| Compound | Space group | Case | Method | Result |
|---|---|---|---|---|
| BCoTm | P4/nmm | - | r2SCAN meta-GGA | calculated density 8.83 g/cm3; energy above the convex hull of competing phases 4 meV per atom; total DOS at the Fermi energy 0.37 per eV per atom |
| STe2Y2 | Fddd | - | HSE06 hybrid DFT | theoretical band gap 1.35 eV |
| Sr16ZrGe15O48 | Fm-3m | - | r2SCAN, harmonic | r2SCAN frequency of the lowest optical mode at Γ (negative values denote imaginary frequencies) 26 cm⁻¹; r2SCAN maximum zone-center phonon frequency without the nonanalytic correction 892 cm⁻¹; softest cell-doubling zone-boundary phonon in r2SCAN (imaginary frequencies given as negative) 53 cm⁻¹; softest unstable phonon frequency calculated with the r2SCAN functional (negative, or 0 if there is none) 0 cm⁻¹; highest phonon frequency calculated with r2SCAN 892 cm⁻¹; ⟨ω_ph⟩ (r2SCAN) 330 cm⁻¹ |
| Ir4Al13 | C2/m | - | r2SCAN meta-GGA | compression modulus 148 GPa |
| B144Mg15N16Sr | R3m | - | r2SCAN meta-GGA | magnetization M 0.00 Bohr magnetons per atom |
| Mg4CdS5 | I-4m2 | - | r2SCAN meta-GGA | shear modulus of elasticity 20 GPa; elastic modulus 54 GPa |
| In5RhY | P4/mmm | (112) slab | r2SCAN meta-GGA | DFT-r2SCAN adsorption energy of atomic oxygen -1.11 eV; CO adsorption energy (r2SCAN) -1.85 eV; atomic oxygen adsorption energy minus CO adsorption energy from the r²SCAN meta-GGA 0.736 eV |
| σ-Nb2Pt | - | - | r2SCAN meta-GGA | shear modulus of elasticity 107 GPa; elastic modulus 277 GPa |